{"compound": "α-cristobalite SiO2(101) with 4.9 single silanols per nm²", "system": "band of the O-H stretch of weakly hydrogen-bonded OH bonded to Si (the lower in wavenumber of 2 such; one mode per cell) at the reacting site before the step O-HfI3* + NH3 → O-HfI2(NH2)* + HI (earlier: HfI4 binds at O-H and loses I as HI), 1.6 nm² cell", "method": "rev-vdW-DF2", "remark": "such values missed their lab check in r2SCAN+rVV10", "harmonic wavenumber [1/cm]": 3459}